Simulation summary

Calculations on Sr2Li2CoO2S2 (I4/mmm, tetragonal) with MACE-MPA-0 (machine-learned potential) (remark: doubtful: it relaxed to a cell whose proportions differ from the given one's by over 8%; without LO-TO splitting) yield a top optical phonon of 489 cm-1.

Calculations on VP2 (C2/m, monoclinic) with r²SCAN (remark: without LO-TO splitting) yield a top optical phonon of 447 cm-1.

Calculations on Na2AgInSe2 (P-6m2) with PBEsol (remark: without LO-TO splitting) yield a top optical phonon of 192 cm-1.

Calculations on GaAl4As4Sb (I-4m2, tetragonal) with PET-MAD-S 1.6 (machine-learned potential) (remark: without LO-TO splitting) yield a top optical phonon of 382 cm-1.